Calculated properties

We ran PET-OMAD-S (machine-learned potential) on GePb4C4Sn (space group I-4) and found that its bulk elastic modulus is 82 GPa. When HgCPN (space group P21/m) is calculated with rVV10, the bulk elastic modulus is 19 GPa. When Rb2Na2ThO4 (space group C2/m) is calculated with DFT (PBEsol), the bulk elastic modulus is 42 GPa. When CaRu2GeP (space group I4mm) is calculated with PET-OMat-S (machine-learned potential), the bulk elastic modulus is 112 GPa. We ran MACE-MPA-0 (machine-learned potential) on TiNbSi2 (space group Immm) and found that its bulk elastic modulus is 166 GPa. When BaY2ZnSe5 (space group I4/mcm) is calculated with DFT (PBEsol), the bulk elastic modulus is 60 GPa. When CaYPd4Zn2 (space group P-6m2) is calculated with MACE-MPA-0 (machine-learned potential), the bulk elastic modulus is 66 GPa. When AgTlSe2O8 (space group C2/m) is calculated with DFT (PBEsol), the bulk elastic modulus is 36 GPa.